Calculated properties

We ran r2SCAN+SOC on p-type carriers in trilead tetraoxide [P4_2/mbc] and found that its maximum PF/τ at room temperature is 14 ×10¹⁰ W/(m K² s), its maximum PF/τ at 600 K is 23 ×10¹⁰ W/(m K² s) and its maximum PF/τ at 900 K is 26 ×10¹⁰ W/(m K² s).
When conduction electrons in Al2ZnTeSe3 [P1] is calculated with HSE06+SOC, the maximum PF/τ at room temperature with a Seebeck coefficient of at least 100 μV/K in magnitude is 2.2 ×10¹⁰ W/(m K² s) and the maximum PF/τ at 600 K with a Seebeck coefficient of at least 100 μV/K in magnitude is 17 ×10¹⁰ W/(m K² s).
We ran r2SCAN+SOC on conduction electrons in Mo2CuBiO8 [P1] (remark: The undoped crystal's own electrons and holes change the coefficient by 10 μV/K or more up to 10¹⁸ per cm³ at 600 K and up to 10¹⁹ at 900 K, and the second set's often at heavier doping and lower temperature too. Those values hang on the gap, and on giving electrons and holes the same relaxation time. r2SCAN usually makes a gap too narrow. HSE06 gives these bands a gap of 1.65 eV) and found that its maximum PF/τ at room temperature is 22 ×10¹⁰ W/(m K² s), its maximum PF/τ at 600 K is 36 ×10¹⁰ W/(m K² s) and its maximum PF/τ at 900 K is 36 ×10¹⁰ W/(m K² s).
We ran HSE06+SOC on conduction electrons in MgBa2As2 [Cmc2_1] and found that its maximum PF/τ at room temperature is 4.0 ×10¹⁰ W/(m K² s), its maximum PF/τ at 600 K is 13 ×10¹⁰ W/(m K² s) and its maximum PF/τ at 900 K is 25 ×10¹⁰ W/(m K² s).
We ran HSE06+SOC on p-type carriers in BiLaOS2 [P4/nmm] and found that its maximum PF/τ at room temperature is 15 ×10¹⁰ W/(m K² s), its maximum PF/τ at 600 K is 25 ×10¹⁰ W/(m K² s) and its maximum PF/τ at 900 K is 36 ×10¹⁰ W/(m K² s).
When p-type carriers in AuMgLaP2 [P3m1] is calculated with HSE06+SOC, the maximum PF/τ at room temperature is 5.8 ×10¹⁰ W/(m K² s), the maximum PF/τ at 600 K is 16 ×10¹⁰ W/(m K² s) and the maximum PF/τ at 900 K is 28 ×10¹⁰ W/(m K² s).
When holes in GaVO4 [Cmcm] is calculated with r2SCAN+SOC, the maximum PF/τ at room temperature with a Seebeck coefficient of at least 100 μV/K in magnitude is 6.3 ×10¹⁰ W/(m K² s).
We ran HSE06+SOC on conduction electrons in TaAgK2S4 [Fddd] and found that its maximum PF/τ at room temperature is 11 ×10¹⁰ W/(m K² s), its maximum PF/τ at 600 K is 14 ×10¹⁰ W/(m K² s) and its maximum PF/τ at 900 K is 15 ×10¹⁰ W/(m K² s).
We ran HSE06+SOC on conduction electrons in AuNa2Sb [Cmcm] and found that its maximum PF/τ at room temperature is 6.0 ×10¹⁰ W/(m K² s), its maximum PF/τ at 600 K is 20 ×10¹⁰ W/(m K² s) and its maximum PF/τ at 900 K is 40 ×10¹⁰ W/(m K² s).
We ran r2SCAN+SOC on p-type carriers in holmium pentaphosphide [P2_1/m] (remark: The undoped crystal's own electrons and holes change the coefficient by 10 μV/K or more up to 10¹⁹ per cm³ at 600 K and up to 10²⁰ at 900 K, and the second set's often at heavier doping and lower temperature too. Those values, of which some even have their sign reversed, hang on the gap, and on giving electrons and holes the same relaxation time. r2SCAN usually makes a gap too narrow. In the DFT code and without spin-orbit coupling, HSE06 gives these bands a gap of 0.67 eV) and found that its maximum PF/τ at room temperature with a Seebeck coefficient of at least 100 μV/K in magnitude is 3.6 ×10¹⁰ W/(m K² s).
We ran HSE06+SOC on electrons in CuAlTeS [I212121] and found that its maximum PF/τ at room temperature is 2.0 ×10¹⁰ W/(m K² s), its maximum PF/τ at 600 K is 5.6 ×10¹⁰ W/(m K² s) and its maximum PF/τ at 900 K is 13 ×10¹⁰ W/(m K² s).
When p-type carriers in dimagnesium plumbide [Fm-3m] is calculated with r2SCAN+SOC (remark: The undoped crystal's own electrons and holes change the coefficient by 10 μV/K or more up to 10²⁰ per cm³ at 300 K, up to 10²⁰ at 600 K and up to 10²⁰ at 900 K, and the second set's often at heavier doping and lower temperature too. Those values, of which some even have their sign reversed, hang on the overlap, and on giving electrons and holes the same relaxation time. r2SCAN can close a real gap. HSE06 gives these bands no gap), the maximum PF/τ at room temperature is 2.7 ×10¹⁰ W/(m K² s), the maximum PF/τ at 600 K is 11 ×10¹⁰ W/(m K² s) and the maximum PF/τ at 900 K is 24 ×10¹⁰ W/(m K² s).